Simulation summary

PBEsol run on AuSiAs (#216) finished: formation energy = 0.20 eV atom⁻¹